First-principles data

Within PBE0-D3(BJ)/SMD//B3LYP-D4, the reaction of the F⁻ anion with Zr(OH)₃–OZr(OH)₃ (model compound for ZrO₂) that cleaves the Zr–O linkage in water (2 added explicit waters, c(etchant) = 1 mol/L, via initial addition of the new group to the metal) (remark: this method missed its lab check; includes the metal's uptake of water; the metal may hold too few waters; forms with a further bridge, which can be much lower, were left out) is found to have a product-complex free energy at 25 °C, referenced to the free reactants of -33.7 kJ/mol.
Within ωB97M-V/C-PCM//B3LYP-D4, the Ge–Ge bond-breaking reaction of NH₄⁺/HF₂⁻ with Ge(OH)₃-GeH₃, a cluster model for germanium, in water (3 additional explicit water molecules, 1 M preassociated etchant, associative pathway) (remark: this method missed its lab check) is found to have a product-complex free energy at 25 °C, referenced to the free reactants of -16.3 kJ/mol.
Within ωB97M-V/C-PCM//B3LYP-D4, Si–Si bond cleavage in the SiGe cluster model Si(OH)₃-Si(SiH₃)(GeH₃)₂ by HF₂⁻ in aqueous solution (3 extra explicit H2O, [etchant] = 1 M, associative pathway) (remark: this method missed its lab check) is found to have a product-complex free energy at 25 °C, referenced to the free reactants of -97.6 kJ/mol.
Within ωB97M-V/C-PCM//B3LYP-D4, the wet-etch reaction in which aqueous F⁻ breaks the Si-Si bond of silicon modeled as a Si(OH)₃-SiF₃ cluster (3 extra explicit H2O, [etchant] = 1 M, associative pathway) (remark: this method missed its lab check) is found to have a product-complex free energy at 25 °C, referenced to the free reactants of -97.1 kJ/mol.
Within PBE0-D3(BJ)/SMD//B3LYP-D4, HF₂⁻ attack on the Si-B bond of the SiF₃-BH₃⁻ cluster, a model of B-doped Si, in water (3 extra explicit H2O, [etchant] = 1 M, associative pathway) (remark: this method missed its lab check; continuum solvation is poor at so high a charge) is found to have a product-complex free energy at 25 °C, referenced to the free reactants of -66.8 kJ/mol.
the aqueous cleavage of the Si-B bond of SiF3-BH3⁻ (a cluster model of boron-doped silicon) by F⁻ (3 extra explicit H2O, [etchant] = 1 M, associative pathway) was studied in ωB97M-V/C-PCM//B3LYP-D4 (remark: this method missed its lab check; continuum solvation is poor at so high a charge), where its product-complex free energy at 25 °C, referenced to the free reactants equals -67.2 kJ/mol.
In-O bond cleavage of the In(OH)₂(H₂O)-OGa(OH)₂(H₂O) cluster for an oxide of In, Ga, Zn or Sn such as IGZO or ITO, by HF₂⁻ anion in aqueous solution (3 added explicit waters, c(etchant) = 1 mol/L, via initial addition of the new group to the metal) was studied in PBE0-D3(BJ)/SMD//B3LYP-D4 (remark: this method missed its lab check; includes the metal's uptake of water; the metal may hold too few waters; forms with a further bridge, which can be much lower, were left out), where its product-complex free energy at 25 °C, referenced to the free reactants equals -48.0 kJ/mol.
aqueous Si-O scission with HF as the etching species (Si(OH)₂F-OSi(OH)₃ cluster for SiO₂) (2 extra explicit H2O, [etchant] = 1 M, associative pathway) was studied in ωB97M-V/C-PCM//B3LYP-D4 (remark: this method missed its lab check), where its product-complex free energy at 25 °C, referenced to the free reactants equals 16.8 kJ/mol.
Within ωB97M-V/C-PCM//B3LYP-D4, the oxidation of the Si–Ge bond in SiH(OH)₂-GeH₃ (a cluster model of SiGe) by aqueous H₂O₂ in the presence of HCl (+3 explicit H2O, [preassociated etchant] = 1 M, stepwise oxidation) (remark: this method missed its lab check) is found to have a product-complex free energy at 25 °C, referenced to the free reactants of -468.4 kJ/mol.
the aqueous cleavage of the Si-Ge bond of Si(OH)2-Ge on an edge of a ten-atom cage cut from silicon and capped with H, as on a (100) face, with Si elsewhere (a cluster model of SiGe) by HF2⁻ (3 further explicit waters, etchant at 1 mol/L, associative path) was studied in ωB97M-V/C-PCM//B3LYP-D4 (remark: this method missed its lab check), where its product-complex free energy at 25 °C, referenced to the free reactants equals -74.2 kJ/mol.
Within ωB97M-V/SMD//B3LYP-D4, the H₃PO₄-promoted hydrolytic cleavage of the SiF₂-NH bond (Si–N) in cyclic SiF₂NH(SiH₂NH) (a cluster model for silicon nitride) in water (3 extra explicit H2O, [etchant] = 1 M, associative pathway) (remark: this method missed its lab check) is found to have a product-complex free energy at 25 °C, referenced to the free reactants of -105.6 kJ/mol.
the aqueous cleavage of the B-O bond of B(OH)2-OSi(OH)3 (a cluster model of borosilicate glass) by water (6 further explicit waters, in pure water, associative path) was studied in r2SCAN-D4/SMD//B3LYP-D4 (remark: this method missed its lab check), where its product-complex free energy at 25 °C, referenced to the free reactants equals -0.8 kJ/mol.
Within r2SCAN-D4/SMD//B3LYP-D4, the aqueous cleavage of the Ge-O bond of Ge(OH)-OGeOH (a cluster model of GeO) by HCl (3 further explicit waters, etchant at 1 mol/L, its parts already together, associative path) (remark: this method missed its lab check) is found to have a product-complex free energy at 25 °C, referenced to the free reactants of -34.4 kJ/mol.
the aqueous cleavage of the Si-N bond of Si(NH2)3-NH2 (a cluster model of silicon nitride) by F⁻ (2 further explicit waters, etchant at 1 mol/L, associative path) was studied in PBE0-D3(BJ)/SMD//B3LYP-D4 (remark: this method missed its lab check), where its product-complex free energy at 25 °C, referenced to the free reactants equals 2.9 kJ/mol.
H₂F₃⁻-mediated Si–O bond scission in [Si(OH)₃–OB(OH)₃]⁻ (borosilicate glass cluster model) in water (3 extra explicit H2O, [etchant] = 1 M, associative pathway) was studied in ωB97M-V/SMD//B3LYP-D4 (remark: this method missed its lab check; continuum solvation is poor at so high a charge), where its product-complex free energy at 25 °C, referenced to the free reactants equals -12.6 kJ/mol.
Within LC-ωPBE-D3(BJ)/SMD//B3LYP-D4, the aqueous cleavage of the Ga-O bond of Ga(OH)2(H2O)-OZn(OH)(H2O)2 (a cluster model of an oxide of In, Ga, Zn or Sn, such as IGZO or ITO) by HF with H3O⁺ (reactants plus 3 explicit H2O, preformed etchant complex conc. 1 M, incoming group attaches to the metal first) (remark: this method missed its lab check; a structure keeps a stray imaginary mode; includes the metal's uptake of water; the metal may hold too few waters; forms with a further bridge, which can be much lower, were left out) is found to have a product-complex free energy at 25 °C, referenced to the free reactants of -83.4 kJ/mol.